{"formula": "ZrHfO4", "sg": "Pc", "case": "defect pair of a Ti-on-Hf substitution and a F-on-O substitution, polar orthorhombic phase, Hf and Zr in alternate (001) planes, charge 0, spin 1/2, on the O site with 2 Hf and 1 Zr at a mean 2.11 Å, about C1 symmetry, nucleus: Ti with 6 O at 2.02 to 2.43 Å and 1 F at 2.15 Å, part of the defect and with the most spin", "xc": "DFT-HSE06", "remark": "transition-metal guests' couplings missed their lab check; the orbital term is left out, and may be large", "dipolar hyperfine constant T for ⁴⁷Ti (A∥ = a_iso + 2T) [MHz]": 17.9}
{"formula": "wurtzite AlN", "sg": "P63mc", "case": "defect pair of a Ti-on-Al substitution and a S-on-N substitution, charge +1, spin 1/2, about Cs symmetry, nucleus: Ti with 4 N at 1.91 to 2.38 Å and 1 S at 2.36 Å, part of the defect and with the most spin", "xc": "PBEsol on HSE06 geometries", "remark": "transition-metal guests' couplings missed their lab check; the orbital term is left out, and may be large", "dipolar hyperfine constant T for ⁴⁷Ti (A∥ = a_iso + 2T) [MHz]": 12.3}